Relaxed structures from a DFT study of the reaction Al (adatom) + Si (top layer) → Al (top layer) + Si (adatom) (an adatom's exchange into the top layer) on clean Si(001)-2×1

They can include metastable forms and reference structures, such as a clean host or a free molecule. Learned potentials proposed many of the starting structures, and made any amorphous part.

A slab (AlH32Si112, net moment 1 μB), relaxed in r2SCAN+rVV10 with the first 64 atoms held:
145
Lattice="15.3748 0 0 0 15.3748 0 0 0 22.5" pbc="T T F"
H 1.922 0.789 6
H 5.766 0.789 6
H 9.609 0.789 6
H 13.453 0.789 6
H 1.922 3.055 6
H 5.766 3.055 6
H 9.609 3.055 6
H 13.453 3.055 6
H 1.922 4.633 6
H 5.766 4.633 6
H 9.609 4.633 6
H 13.453 4.633 6
H 1.922 6.899 6
H 5.766 6.899 6
H 9.609 6.899 6
H 13.453 6.899 6
H 1.922 8.476 6
H 5.766 8.476 6
H 9.609 8.476 6
H 13.453 8.476 6
H 1.922 10.742 6
H 5.766 10.742 6
H 9.609 10.742 6
H 13.453 10.742 6
H 1.922 12.32 6
H 5.766 12.32 6
H 9.609 12.32 6
H 13.453 12.32 6
H 1.922 14.586 6
H 5.766 14.586 6
H 9.609 14.586 6
H 13.453 14.586 6
Si 1.922 1.922 6.968
Si 5.766 1.922 6.968
Si 9.609 1.922 6.968
Si 13.453 1.922 6.968
Si 1.922 5.766 6.968
Si 5.766 5.766 6.968
Si 9.609 5.766 6.968
Si 13.453 5.766 6.968
Si 1.922 9.609 6.968
Si 5.766 9.609 6.968
Si 9.609 9.609 6.968
Si 13.453 9.609 6.968
Si 1.922 13.453 6.968
Si 5.766 13.453 6.968
Si 9.609 13.453 6.968
Si 13.453 13.453 6.968
Si 0 1.922 8.327
Si 3.844 1.922 8.327
Si 7.687 1.922 8.327
Si 11.531 1.922 8.327
Si 0 5.766 8.327
Si 3.844 5.766 8.327
Si 7.687 5.766 8.327
Si 11.531 5.766 8.327
Si 0 9.609 8.327
Si 3.844 9.609 8.327
Si 7.687 9.609 8.327
Si 11.531 9.609 8.327
Si 0 13.453 8.327
Si 3.844 13.453 8.327
Si 7.687 13.453 8.327
Si 11.531 13.453 8.327
Si 3.901 -0.001 9.681
Si 7.667 0.001 9.686
Si 11.577 0.005 9.694
Si 15.349 0 9.685
Si 3.86 3.841 9.68
Si 7.643 3.844 9.684
Si 11.567 3.837 9.674
Si 15.315 3.842 9.68
Si 3.901 7.692 9.673
Si 7.674 7.691 9.681
Si 11.598 7.692 9.678
Si 15.358 7.689 9.684
Si 3.862 11.529 9.691
Si 7.63 11.528 9.69
Si 11.539 11.528 9.693
Si 15.307 11.53 9.683
Si 1.894 3.842 10.94
Si 9.61 3.841 10.932
Si 1.953 7.69 10.938
Si 9.643 7.712 10.934
Si 1.887 11.529 10.942
Si 1.945 15.372 10.938
Si 9.619 0.012 10.968
Si 9.575 11.519 10.97
Si 5.743 3.837 11.124
Si 13.435 3.841 11.141
Si 5.784 7.705 11.121
Si 13.484 7.691 11.139
Si 13.42 11.524 11.145
Si 5.789 15.366 11.138
Si 13.472 15.372 11.145
Si 5.743 11.525 11.152
Si 9.726 5.774 12.204
Si 1.916 1.919 12.264
Si 9.622 1.948 12.293
Si 1.932 5.766 12.263
Si 1.919 9.608 12.271
Si 9.595 9.599 12.311
Si 1.918 13.452 12.267
Si 9.601 13.455 12.278
Si 5.739 1.918 12.538
Si 5.738 5.774 12.497
Si 13.465 5.767 12.538
Si 13.447 13.448 12.55
Si 13.447 1.919 12.553
Si 5.77 9.601 12.569
Si 13.437 9.603 12.558
Si 5.763 13.45 12.558
Si 7.846 5.779 13.573
Si 3.725 1.807 13.804
Si 11.416 1.848 13.807
Si 0.103 2.027 13.801
Si 7.76 1.95 13.797
Si 0.114 5.66 13.793
Si 3.744 5.877 13.805
Si 11.452 5.882 13.784
Si 3.735 9.5 13.807
Si 11.419 9.463 13.835
Si 0.098 9.712 13.803
Si 7.797 9.671 13.839
Si 0.101 13.343 13.802
Si 7.788 13.327 13.818
Si 11.418 13.53 13.8
Si 3.731 13.558 13.804
Si 2.857 3.844 14.532
Si 0.993 7.687 14.54
Si 2.849 11.528 14.542
Si 10.539 11.494 14.535
Si 0.986 15.372 14.537
Si 8.712 15.331 14.563
Si 10.867 3.882 14.845
Si 8.572 7.666 14.824
Si 8.48 3.907 14.903
Si 10.927 15.369 15.225
Si 0.635 3.846 15.252
Si 10.972 7.637 15.322
Si 3.221 7.687 15.27
Si 0.624 11.528 15.259
Si 8.321 11.511 15.254
Si 3.21 15.37 15.269
Al 7.935 5.836 16.348

A slab (AlH32Si112, net moment 1 μB), relaxed in r2SCAN+rVV10 with the first 64 atoms held:
145
Lattice="15.3748 0 0 0 15.3748 0 0 0 22.5" pbc="T T F"
H 1.922 0.789 6
H 5.766 0.789 6
H 9.609 0.789 6
H 13.453 0.789 6
H 1.922 3.055 6
H 5.766 3.055 6
H 9.609 3.055 6
H 13.453 3.055 6
H 1.922 4.633 6
H 5.766 4.633 6
H 9.609 4.633 6
H 13.453 4.633 6
H 1.922 6.899 6
H 5.766 6.899 6
H 9.609 6.899 6
H 13.453 6.899 6
H 1.922 8.476 6
H 5.766 8.476 6
H 9.609 8.476 6
H 13.453 8.476 6
H 1.922 10.742 6
H 5.766 10.742 6
H 9.609 10.742 6
H 13.453 10.742 6
H 1.922 12.32 6
H 5.766 12.32 6
H 9.609 12.32 6
H 13.453 12.32 6
H 1.922 14.586 6
H 5.766 14.586 6
H 9.609 14.586 6
H 13.453 14.586 6
Si 1.922 1.922 6.968
Si 5.766 1.922 6.968
Si 9.609 1.922 6.968
Si 13.453 1.922 6.968
Si 1.922 5.766 6.968
Si 5.766 5.766 6.968
Si 9.609 5.766 6.968
Si 13.453 5.766 6.968
Si 1.922 9.609 6.968
Si 5.766 9.609 6.968
Si 9.609 9.609 6.968
Si 13.453 9.609 6.968
Si 1.922 13.453 6.968
Si 5.766 13.453 6.968
Si 9.609 13.453 6.968
Si 13.453 13.453 6.968
Si 0 1.922 8.327
Si 3.844 1.922 8.327
Si 7.687 1.922 8.327
Si 11.531 1.922 8.327
Si 0 5.766 8.327
Si 3.844 5.766 8.327
Si 7.687 5.766 8.327
Si 11.531 5.766 8.327
Si 0 9.609 8.327
Si 3.844 9.609 8.327
Si 7.687 9.609 8.327
Si 11.531 9.609 8.327
Si 0 13.453 8.327
Si 3.844 13.453 8.327
Si 7.687 13.453 8.327
Si 11.531 13.453 8.327
Si 7.679 0.001 9.691
Si 11.576 -0.001 9.691
Si 15.352 -0.001 9.685
Si 3.856 3.846 9.675
Si 7.648 3.847 9.695
Si 15.322 3.843 9.671
Si 11.553 3.851 9.691
Si 3.905 7.687 9.678
Si 7.675 7.685 9.69
Si 11.577 7.682 9.694
Si 15.355 7.688 9.683
Si 3.866 11.533 9.684
Si 7.631 11.533 9.687
Si 11.542 11.533 9.689
Si 15.324 11.531 9.67
Si 3.892 15.365 9.666
Si 1.948 -0.001 10.938
Si 1.893 3.841 10.939
Si 1.951 7.686 10.936
Si 1.896 11.532 10.937
Si 9.635 0.033 10.983
Si 9.602 3.867 10.984
Si 9.627 7.667 10.98
Si 9.579 11.565 10.969
Si 13.472 0.004 11.136
Si 5.734 3.844 11.113
Si 13.449 3.84 11.123
Si 5.79 7.681 11.134
Si 13.476 7.678 11.137
Si 5.741 11.539 11.143
Si 13.441 11.533 11.113
Si 5.771 15.345 11.104
Si 1.925 1.919 12.269
Si 9.681 1.961 12.316
Si 1.923 5.766 12.262
Si 1.926 9.609 12.26
Si 9.592 9.612 12.267
Si 1.924 13.452 12.263
Si 9.562 13.485 12.316
Si 9.625 5.78 12.374
Si 5.711 1.897 12.461
Si 13.458 1.924 12.537
Si 5.752 5.753 12.533
Si 13.469 5.755 12.537
Si 5.748 9.609 12.534
Si 13.492 9.619 12.516
Si 13.481 13.443 12.523
Si 5.768 13.454 12.566
Si 7.744 1.812 13.624
Si 3.746 1.804 13.798
Si 0.105 2.029 13.795
Si 11.479 2.07 13.844
Si 0.111 5.645 13.797
Si 11.491 5.602 13.842
Si 3.735 5.867 13.791
Si 3.733 9.501 13.801
Si 11.467 9.597 13.751
Si 0.12 9.716 13.801
Si 7.764 9.724 13.79
Si 0.115 13.342 13.801
Si 11.46 13.501 13.773
Si 3.734 13.56 13.8
Si 7.719 5.601 13.861
Si 7.781 13.376 13.86
Si 0.991 0.003 14.532
Si 2.865 3.834 14.528
Si 0.99 7.676 14.528
Si 8.531 7.655 14.485
Si 2.851 11.531 14.536
Si 10.486 11.546 14.566
Si 10.819 7.63 14.816
Si 10.808 0.07 14.879
Si 8.442 15.361 14.938
Al 8.822 3.695 15.029
Si 0.64 3.835 15.257
Si 3.215 7.681 15.254
Si 0.628 11.529 15.265
Si 8.267 11.514 15.269
Si 3.218 15.372 15.261
Si 11.282 3.836 15.394
Si 7.528 1.834 16.056
